Computed values

Ga2SbS4 [I4/m] was studied in GAM, where its lowest optical phonon at the zone centre (negative if imaginary) equals -36.64 cm⁻¹.

BaSrCuAs₂ [Cmc2₁] (sheared by +1.5% between the [001] and [010] axes) was studied in HSE06 (remark: doubtful: this method may have relaxed the cell to another structure than the given one), where its density of states within about 0.2 eV of the Fermi level equals 0.513 states/eV per atom, its energy relative to the unstrained cell equals 0.344 meV/atom and its shear stress equals 0.241 GPa.